Calculated properties

A (0 1 0) slab of Sr2Bi2O2Se3 (space group C2/m) (terminated by Se (out of Sr2Bi2O2Se3), with Sr2Bi2O2Se2 (out of Sr2Bi2O2Se3) and Sr2Bi2O2Se3 beneath) was studied in r2SCAN, where its outer atoms move out from slab middle (Se) equals -0.27 Å.